DFT results

| crystal | space group | theory | result |
|---|---|---|---|
| Y2Ge | P-62m | DFT-PBEsol | crystal density 5.62 g cm⁻³; formation energy ΔEcp relative to the most competing phases 85 meV atom⁻¹; DOS at the Fermi level 1.07 per eV per atom |
| BaNiO2 | Cmcm | HSE06, with r²SCAN's spin-orbit correction | theoretical energy gap of the photodiode's absorbing layer 2.68 eV |
| NiAs-type scandium monotelluride | - | a calculation of the electrons' pair interaction (RPA screening on LDA's bands) | dimensionless screened Coulomb repulsion μ 0.33 |
| Tl2BeSnTe4 | I-42m | r²SCAN+rVV10 | crystal density 7.08 g cm⁻³; formation energy ΔEcp relative to the most competing phases 28 meV atom⁻¹; cohesive energy 3.08 eV/atom |